DFT results

Task: estimate the vdW-DF-C09 result for lead iron tantalum oxide (Pb₂FeTaO₆) (Fm-3m) (+3% [111] uniaxial strain, lateral dimensions fixed) (remark: not the ground state).
Answer: net spin moment 0.5 μB per atom